Simulation summary

[r²SCAN+rVV10] triclinic Si₂O₃(OH)₂·3H₂O (space group P1, No. 1): total magnetic moment per atom = 0.0 μ_B/atom
[r²SCAN+U+rVV10] CsFeI4 (space group I-4): ΔHf = -0.8 eV/atom
[r²SCAN] triclinic ReO(PO₄) (space group P1̄, No. 2): calculated lowest direct bandgap = 0.42 eV
[r²SCAN+rVV10 with independent particles and HSE06's gap] rhombohedral Na₂MgIn₂S₅ (space group R3m, No. 160), gap: HSE06, wavelength: 589, thickness: 500: difference in optical absorption threshold between polarizations = 0.42 eV, abs. coeff. (589 nm) = 0.13 per μm, theoretical maximum solar cell efficiency for a film 500 nm thick = 4.4 %, independent-particle electronic dielectric constant = 5.44
[r²SCAN] orthorhombic Pd₃Pb₂As (space group Cmc2₁, No. 36): total magnetic moment per atom = 0.0 μ_B/atom
[r²SCAN] orthorhombic MnNi₃Be₂ (space group Cmmm, No. 65): total magnetic moment per atom = 0.8 μ_B/atom
[HSE] rhombohedral Li₈ON₂ (space group R3̄m, No. 166): atomic volume = 8 Å³ per atom
[HSE06 with spin-orbit coupling] tetragonal CuHg₂InSe₄ (space group I4̄2m, No. 121): HSE06 direct–fundamental gap difference including SOC = 0.00 eV, spin–orbit lowering of the HSE06 gap Eg = 0.10 eV